{"compound": "pseudomorphic Al0.25Ga0.75N on GaN(0001)", "system": "interstitial H (charge -1; 4.8 Å into the Al0.25Ga0.75N from the interface at the Ga face (0001) of GaN; nearest its centre are H at 0.0 Å, Al at 1.8 Å and Ga at 1.8 Å) in a stack", "method": "PBEsol on HSE06 geometries", "remark": "atoms' shifts narrowly missed their lab check; one small model of the interface; the alloy is an ordered stand-in", "initial-state contribution to the defect-induced Al 2p binding-energy shift of an atom 1.8 Å from the defect's center [eV]": -0.52, "defect-induced Ga 2p core-level binding energy shift (initial-state approximation, mean of 2 atoms at 1.8 Å from the defect centre) [eV]": -0.69, "defect-induced N 1s core-level binding energy shift (initial-state approximation, mean of 2 atoms at 2.3 Å from the defect centre, lower-valued of 2 groups there) [eV]": -0.69, "defect-induced N 1s core-level binding energy shift (initial-state approximation, mean of 3 atoms at 2.3 Å from the defect centre, higher-valued of 2 groups there) [eV]": -0.47, "initial-state contribution to the defect-induced N 1s binding-energy shift of an atom 2.4 Å from the defect's center [eV]": -0.70, "defect-induced Ga 2p core-level binding energy shift (initial-state approximation, mean of 2 atoms at 2.6 Å from the defect centre) [eV]": -0.33}
{"compound": "a-Al2O3/a-InGaZnO4 stack", "system": "O vacancy with added Cl (charge +1; 5.2 Å into the amorphous Al2O3 from the interface; nearest its centre are Cl at 0.0 Å, Al at 2.3 Å and Al at 2.3 Å) in a stack", "method": "PBEsol on HSE06 geometries", "remark": "atoms' shifts narrowly missed their lab check; one small model of the interface", "change in Al 2p binding energy on introducing the defect (initial-state model, single atom, lower in value of 2 kinds of site 2.3 Å from the defect centre) [eV]": 0.24, "defect-induced initial-state Al 2p binding-energy shift for one atom 2.3 Å from the defect center (higher-valued of 2 site types at that distance) [eV]": 0.74, "initial-state contribution to the defect-induced Al 2p binding-energy shift of an atom 2.4 Å from the defect's center [eV]": 0.54, "initial-state contribution to the defect-induced O 1s binding-energy shift of an atom 2.6 Å from the defect's center [eV]": 0.22, "change in O 1s binding energy on introducing the defect (initial-state model, single atom, lower in value of 2 kinds of site 2.8 Å from the defect centre) [eV]": 0.33, "defect-induced initial-state O 1s binding-energy shift for one atom 2.8 Å from the defect center (higher-valued of 2 site types at that distance) [eV]": 0.39}